Computed values

r²SCAN+SOC gives Ru3 Ta1 in #194 (remark: doubtful: it includes the strain energy of another functional's geometry) a ΔEf of -0.20 eV atom⁻¹.
DFT (PBEsol) gives a neutral Mo antisite on the Ti site in C1 Mo6 N3 Ti2 in #5 (36-atom cell) a DOS near EF (about ±0.4 eV) of 0.474 states/eV per atom.
r2SCAN meta-GGA predicts that a neutral Li interstitial defect in Ba3 O7 Sc2 in #139 (60-atom cell) has a maximum host-atom displacement of 0.370 angstrom.
DFT (PBEsol) predicts that a (11-20) film of BaMgAu2 (about 14 Å thick (on the ordered crystal's own axes), with Cu for the outermost Au) has a work function Φ of 3.10 eV.